Simulation summary

DFT-r2SCAN run on Co2Ni2Ir [C2/m] finished: per-atom electron population of the occupied Co(3d) states = 7.7, centroid of the occupied Co 3d PDOS (EF = 0) = -2.95 eV, per-atom electron population of the occupied Ni(3d) states = 8.8, centroid of the occupied Ni 3d PDOS (EF = 0) = -2.37 eV, per-atom electron population of the occupied Ir(5d) states = 8.1, centroid of the occupied Ir 5d PDOS (EF = 0) = -3.59 eV
r²SCAN+rVV10 run on Fr5Pt3N3 [#189] finished: Vzz at the N nucleus = -3.44 ×10²¹ V/m², nitrogen electric field gradient (EFG) asymmetry parameter = 0.46, magnitude of the N quadrupole coupling constant = 1.70 MHz, highest zero-field quadrupole resonance frequency of the N nuclei = 1.47 MHz